r2SCAN on HSE06 geometries predicts that the zirconium–carbon complex (Zr_Hf–C_O) in monoclinic hafnium(IV) oxide (charge +1, spin 1/2, on the O site with 3 Hf at a mean 2.08 Å, about C1 symmetry, nucleus: Hf with 7 O at 2.04 to 2.24 Å, 3.14 Å from the atom with the most spin) (remark: the isotropic part lacks core polarization) has a Hf-177 isotropic HFCC of 28.0 MHz and a dipolar ¹⁷⁷Hf hyperfine coupling constant T (A∥ = a_iso + 2T) of 1.76 MHz. r2SCAN on HSE06 geometries gives the hydrogen–lanthanum complex (H_i–La_Hf) in hafnium(IV) silicate (space group #141) (charge -1, spin 1/2, about C1 symmetry, nucleus: Hf with 8 O at 2.10 to 2.40 Å, 4.07 Å from the atom with the most spin) (remark: this charge is never the stable one; the isotropic part lacks core polarization) a Hf-177 isotropic HFCC of 20.6 MHz and a dipolar ¹⁷⁷Hf hyperfine coupling constant T (A∥ = a_iso + 2T) of 1.57 MHz. DD-PBE0 on HSE06 geometries gives the strontium–silicon complex (Sr_Hf–Si_Hf) in ordered Hf0.5Zr0.5O2 (space group #7) (polar orthorhombic phase, Hf and Zr in alternate (001) planes, charge -1, spin 1/2, about C1 symmetry, nucleus: Hf with 7 O at 2.07 to 2.21 Å, 2.14 Å from the atom with the most spin) (remark: this charge is never the stable one; the isotropic part lacks core polarization) a Hf-177 isotropic HFCC of -13.0 MHz and a dipolar ¹⁷⁷Hf hyperfine coupling constant T (A∥ = a_iso + 2T) of -0.47 MHz.